Q: What does r2SCAN give for Na3PdO2 [No. 72]?
A: The ΔH_f is -1.13 eV atom⁻¹.

Q: What does HSE06 give for NaLiAuBi [No. 59]?
A: The theoretical energy gap is 0.15 eV.

Q: What does HSE06 give for K2PdO2 [No. 71]?
A: The theoretical energy gap is 3.31 eV.

Q: What does HSE06 give for PbLaO2Cl [No. 63]?
A: The theoretical min. direct gap is 4.61 eV.

Q: What does r2SCAN+U give for NaMnGe2O6 [C2/c]?
A: The energy above hull after full Na removal is 122 meV/atom.

Task: estimate the r2SCAN result for OsAsTe [No. 14].
Answer: total magnetic moment per atom 0.00 Bohr magnetons per atom

Task: estimate the r2SCAN+rVV10 result for Cs4BeP2 [C2/m].
Answer: theoretical energy gap 1.76 eV

Q: What does PBE give for LaTe2 [No. 129]?
A: The theoretical energy gap is 0.00 eV.